Computed values

cubic CdNi₃Sn₄O₁₂ in Im3̄, no. 204 was studied in PBE+U, where its formation energy per atom equals -1.66 eV per atom. monoclinic CrFeB₈ in P2/m, no. 10 was studied in DFT-PBE (remark: doubtful: it includes the strain energy of another functional's geometry), where its formation energy per atom equals -0.24 eV per atom. Within DFT-PBE, monoclinic CoNi₃GeSi₃ in Pm, no. 6 (remark: doubtful: it includes the strain energy of another functional's geometry) is found to have a formation energy per atom of -0.43 eV per atom. orthorhombic RuNi₄Si₁₀ in Immm, no. 71 was studied in DFT-PBE, where its formation energy per atom equals -0.38 eV per atom.